Calculated properties

A (110) film of SrFeN2 (thickness ≈ 9 Å, indices referred to the ordered cell) was studied in DFT-PBEsol, where its unit-cell parameter a equals 5.449 angstrom, its b equals 9.672 angstrom, its mean nearest-neighbor separation equals 1.924 angstrom and its distance between the outermost atomic planes equals 7.924 angstrom.
barium bismuth oxyborate in P-1 was studied in DFT-HSE06, where its calculated widest gap in the density of states around EF equals 4.180 eV and its calculated gap between the highest occupied and lowest unoccupied levels equals 4.180 eV.